DFT results

r2SCAN+rVV10 predicts that the reaction O-H* + MoO2Cl2 → O-MoO2Cl* + HCl at a full inhibitor layer of (dimethylamino)trimethylsilane (bound by SiMe3(NMe2) + H* → SiC3H9* + C2H7N; 2.3 per nm²), less one molecule per cell, on rutile SnO2(110) bearing 4.7 on-top (terminal) OH and 4.7 bridging OH per square nanometre (1.29 nm² cell) (remark: sensitive to the slab's thickness) has a q_Bader of the reacting O atom at the transition state of -1.18 e, a q_Bader of the reacting H atom at the transition state of 0.46 e, a q_Bader of the reacting Mo atom at the transition state of 2.65 e and a q_Bader of the reacting Cl atom at the transition state of -0.51 e.

r2SCAN+rVV10 predicts that the reaction O-H* + HfCp(OMe)3 → O-Hf(OMe)3* + CpH (HfCp(OMe)3 = (cyclopentadienyl)trimethoxohafnium) at a full inhibitor layer of butanethiol (bound by BuSH + OH* → C4H9S* + H2O; 3.3 per nm²) on amorphous HfO2 with 6.7 OH per nm² (1.19 nm² cell) (remark: one patch of a glass that a learned potential made) has a q_Bader of the reacting O atom at the transition state of -1.28 e, a q_Bader of the reacting H atom at the transition state of 0.44 e, a q_Bader of the reacting Hf atom at the transition state of 2.61 e and a q_Bader of the reacting C atom at the transition state of -0.24 e.

r2SCAN+rVV10 predicts that the reaction O-H* + MoO2Cl2 → O-MoO2Cl* + HCl at a full inhibitor layer of butylsilane (bound by SiH3(nBu) + H* → SiC4H11* + H2; 2.7 per nm²), less one molecule per cell, on amorphous Al2O3 with 7.2 OH/nm² (1.11 nm² cell) (remark: an unconfirmed saddle; one patch of a glass that a learned potential made; the slab has a lower form) has a q_Bader of the reacting O atom at the transition state of -1.46 e, a q_Bader of the reacting H atom at the transition state of 0.48 e, a q_Bader of the reacting Mo atom at the transition state of 2.60 e and a q_Bader of the reacting Cl atom at the transition state of -0.59 e.

r2SCAN+rVV10 gives the reaction Ru(cymene)(chd·H)* + H2 → RuH(cymene)(chd·H)* + H* (with that H on an atom that held the fragment) on Ru(cymene)(chd)-dosed a-SiO2, 4.1 OH/nm², i.e. O-H* + Ru(cymene)(chd) → O-Ru(cymene)(chd·H)* (1.45 nm² cell) (remark: one patch of a glass that a learned potential made; the precursor's own reaction is doubtful; the slab has a lower form) a q_Bader of the reacting O atom at the transition state of -1.56 e and a q_Bader of the reacting Ru atom at the transition state of 0.83 e.